Simulation summary

With PBEsol+SOC, we obtain for TiCl3 (titanous chloride) (space group R-3) (under an applied pressure of 3 GPa) a density of states N(E) averaged over approximately EF ± 0.2 eV of 0.622 states/eV per atom, a largest local spin magnetic moment μ_spin of 0.816 μ_B and a maximum absolute site-resolved orbital moment m_orb of 0.017 μ_B.
Calculations on Hf2ZnN (space group P63/mmc) with DFT-PBEsol yield a density of states N(E) averaged over approximately EF ± 0.2 eV of 0.401 states/eV per atom.
Calculations on Bi3GaO (bismuth gallium oxide) (space group Pm-3m) with DFT-PBEsol yield a density of states N(E) averaged over approximately EF ± 0.2 eV of 0.851 states/eV per atom.
Calculations on TiHf2CN2 (space group I4/mmm) with DFT-PBEsol yield a density of states N(E) averaged over approximately EF ± 0.2 eV of 0.271 states/eV per atom.